{"formula": "SrPdCd2", "sg": "Cmcm", "xc": "DFT-r2SCAN", "net magnetization [Bohr magnetons per atom]": 0.00}